Calculated properties

tantalum niobium carbide Ta3NbC4 (Pm-3m), neutral V_C defect by DFT (r2SCAN) -> change of the net moment by a vacancy 0.00 μB
ThCr2Si2-type BaCu2S2, neutral V_Cu defect by DFT (r2SCAN) -> change of the net moment by a vacancy 0.00 μB
scandium hafnium nitride ScHf3N4 (Pm-3m), neutral V_N defect by DFT (r2SCAN) -> change of the net moment by a vacancy 0.00 μB
RuAsSe (P2_1/c), neutral V_Se defect by DFT (r2SCAN) -> change of the net moment by a vacancy 0.00 μB
Pt-In compound Pt3In4 (R-3m), neutral V_In defect by DFT (r2SCAN) -> change of the net moment by a vacancy 0.00 μB
gallium ruthenium oxide GaRuO4 (P2_1/c), neutral V_O defect by DFT (r2SCAN) -> change of the net moment by a vacancy 0.02 μB
Ga2GeTe2 (P3m1), neutral V_Te defect by r2SCAN+D4 -> change of the net moment by a vacancy 0.00 μB
cadmium gallium telluride Cd3Ga2Te6 (C2), neutral V_Te defect by r2SCAN+rVV10 -> change of the net moment by a vacancy 0.00 μB
Ag2MgSiS4 (I-42m), neutral V_S defect by hybrid DFT (HSE06) -> change of the net moment by a vacancy 0.00 μB
pyrochlore cadmium pyroantimonate, neutral V_O defect by DFT (r2SCAN) -> change of the net moment by a vacancy 0.00 μB
hafnium tin oxide HfSn2O6 (Pnnm), neutral V_O defect by DFT-PBEsol -> change of the net moment by a vacancy 0.00 μB
Ca(VO)2(PO4)2 (Fdd2), neutral V vacancy by r2SCAN+U -> change of the net moment by a vacancy -5 μB
PdGeS (Pca2_1), neutral V_S defect by r2SCAN+rVV10 -> change of the net moment by a vacancy 0.00 μB
hafnium trisulfide (P2_1/m), neutral V_S defect by HSE06+D3 -> change of the net moment by a vacancy 0.00 μB
tin niobate (C2/c), neutral V_O defect by DFT (r2SCAN) -> change of the net moment by a vacancy 0.00 μB
Ge5Te6 (R-3m), neutral V_Ge defect by r2SCAN+D4 -> change of the net moment by a vacancy 0.00 μB